Simulation summary

| formula | space group | functional | mean atomic volume [Å³/atom] |
|---|---|---|---|
| Sr-Hg-Sn compound SrHgSn2 | Cmcm, no. 63 | r2SCAN | 30 |